Calculated properties

Crystal & Space group & System & Functional & V/N [Å³/atom] \\
\hline
Ca1 La1 Ni2 Si4 & Amm2 & pressurized to 4 GPa & r²SCAN & 16.8 \\